Computed values

In$_3$Li$_2$SbSi$_2$ (No. 44) | r²SCAN | shear modulus 36 GPa | Young's modulus 87 GPa
Ba$_6$ClNSn$_2$ (No. 14) | HSEsol | magnetic moment 0.00 μB/atom
Li4Lu2HfPt9Be38 (Imm2), temperature: 300 | r²SCAN | mean lattice thermal conductivity with one isotope of each element at 300 K by the Boltzmann equation in r2SCAN 5.86 W/(m K) | share of the heat-carrying phonons' scattering that is by four-phonon collisions at 300 K by the Boltzmann equation in r2SCAN 4.1 % | free path beyond which half of the heat is carried at 300 K by the Boltzmann equation in r2SCAN 96.5 nm
TiSn3O5 (P4mm) | r²SCAN | shear modulus 35 GPa | Young's modulus 86 GPa